First-principles data

Compound  Symmetry  System  Method  Remark  Largest host-atom relaxation distance [Å]
Zr6FeBi2  P31m, no. 157  point defect Vac_Zr^{0} (14-fold site), 27-atom cell  r²SCAN  -  0.306
MgGd3AlS7  P6_3, no. 173  point defect Vac_S^{0} (site 1 of 3), 24-atom cell  PBEsol  -  0.379
Ge7Si4C  Cm, no. 8  point defect Vac_Ge^{0} (site 4 of 7), 36-atom cell  r²SCAN  -  0.582
Ti2Rh6B  Fm-3m, no. 225  point defect O_i^{0}, 36-atom cell  r²SCAN  -  0.174
Ta2VO6  C2/m, no. 12  point defect Va_O^{0} (next to 1 Ta), 36-atom cell  HSE06  -  0.211
In3AlN2As2  Pm  neutral As-on-Al antisite (4-fold site), 32-atom cell  r²SCAN  -  1.527
In5Al3As6Sb2  P1, no. 1  point defect Sb_i^{0}, 32-atom cell  r²SCAN  doubtful: the cell, or its vacuum, may be too small for this result  1.456
ScVFe4  F-43m, no. 216  point defect C_i^{0}, 24-atom cell  r²SCAN  doubtful  0.483
Ag7Cu  I4/mmm, no. 139  point defect Cu_i^{0}, 32-atom cell  r²SCAN  -  1.076
SnSi4C5  Cm, no. 8  point defect Vac_C^{0} (site 3 of 5), 30-atom cell  r²SCAN  -  0.200
Pt2Ni2Cu2Al9  P3m1, no. 156  point defect Ni_i^{0}, 45-atom cell  r²SCAN  -  0.106
Al2Se3 (aluminum selenide)  P3m1, no. 156  point defect H_i^{0}, 45-atom cell  r²SCAN+D3(BJ)  -  0.207
Fr2LiAlF6  P-3m1, no. 164  point defect F_i^{0}, 30-atom cell  HSE06  -  0.246
AgS2  P2/c, no. 13  point defect Li_i^{0}, 24-atom cell  r²SCAN  -  0.224
Pd6Cu5Ge  Immm, no. 71  point defect Pd_Cu^{0} (next to 6 Cu and 8 Pd), 24-atom cell  r²SCAN  -  0.085
CaPbSn2O6  Amm2, no. 38  point defect Vac_O^{0} (site 2 of 4), 30-atom cell  HSE06  -  0.521
Rb2NaIrCl6  I4/m  neutral Cl interstitial, 30-atom cell  PBEsol  -  0.876
Mg4NiCu2  R-3m, no. 166  point defect Cu_i^{0}, 28-atom cell  r²SCAN  -  0.076
La9In3C2  P-3m1  neutral In interstitial, 28-atom cell  r²SCAN  -  0.480
SnSi4  Imma, no. 74  point defect Si_i^{0}, 50-atom cell  r²SCAN  -  0.098
Hf3C2Sb  P6_3/mmc, no. 194  point defect Hf_i^{0}, 36-atom cell  r²SCAN  -  2.330
FrMnBr3  P6_3/mmc, no. 194  point defect Mn_i^{0}, 30-atom cell  r²SCAN  not the ground state  0.635
HfFe2B2  I4/mmm, no. 139  point defect O_i^{0}, 40-atom cell  r²SCAN  -  0.238
Ca6NbO8  I4/mmm, no. 139  point defect C_i^{0}, 30-atom cell  r²SCAN  -  1.237